Computed values

DD-r2SCAN gives an O_i center in alpha-quartz silicon dioxide [#154] (spin state with total moment 1 μB for defect charge -1 and 0 μB for defect charge -2, metastable form of the defect at charge -2) (remark: such values missed their lab check) a classical (Franck-Condon) emission energy for radiative electron capture at charge -1 of 1.78 eV, a vertical excitation energy from the defect level to the CBM, initial charge state -2 of 6.45 eV, an Eem^vert (h⁺ capture, initial q = -2) of 4.13 eV and a vertical hole photoionization energy of the defect in charge state -1 of 8.80 eV.
DFT-HSE06 predicts that a C_i center in zinc-blende SiGe [#216] (atomically ordered alloy, net magnetization 1 μB/cell (q = +1), 0 μB/cell (q = 0)) (remark: such energies were too low in their lab check) has a classical (Franck-Condon) emission energy for radiative electron capture at charge +1 of 0.72 eV, a vertical excitation energy from the defect level to the CBM, initial charge state 0 of 0.93 eV, an Eem^vert (h⁺ capture, initial q = 0) of 0.16 eV and a vertical hole photoionization energy of the defect in charge state +1 of 0.37 eV.
DFT-r2SCAN gives the N_i–Sb_Si center in diamond cubic elemental silicon [#227] (spin state with total moment 1 μB for defect charge +1 and 0 μB for defect charge 0) (remark: such energies were too low in their lab check) a classical (Franck-Condon) emission energy for radiative electron capture at charge +1 of 0.18 eV and a vertical hole photoionization energy of the defect in charge state +1 of 0.59 eV.
HISS gives a Tc-for-Hf substitution in monoclinic hafnium(IV) oxide (net magnetization 0 μB (q = -3), 1 μB (q = -4), metastable geometry for q = -3) (remark: one charge is never the lowest (negative U); a lower electronic state was found; the host also self-traps holes; such values missed their lab check) an Eem^vert (h⁺ capture, initial q = -4) of 3.60 eV and a vertical hole photoionization energy of the defect in charge state -3 of 5.70 eV.